formula; system; theory; remark; result
methyl-terminated amorphous SiO2 with residual OH (2.8 Si-CH3 and 1.4 OH per nm²), a model of SiOCH; (diisopropylamino)silane adsorbed, 1.45 nm² cell; transition-state theory on HSE06-D3(BJ)//r2SCAN+rVV10; "not checked against measurements; one patch of a glass that a learned potential made; the slab may have a lower form"; "Arrhenius activation energy of molecular desorption (250 °C) 0.70 eV; log10 of the rate constant of molecular desorption in s⁻¹ (150 °C) 10.4; log10 of the rate constant of molecular desorption in s⁻¹ (250 °C) 12.0; log10 of the rate constant of molecular desorption in s⁻¹ (350 °C) 13.1"
the gas-phase reaction InCl3(NH2Me) → InCl3 + MeNH2; -; PBE0-D3(BJ); -; "In-N distance to the leaving ligand in the reactant 2.272 Å; total Wiberg-Mayer bond order to the leaving ligand 0.39; relaxed force constant of the bond that breaks 108 N/m; Bader charge on the leaving ligand in the reactant 0.16 e; electronic dissociation energy to unrelaxed fragments 158 kJ/mol"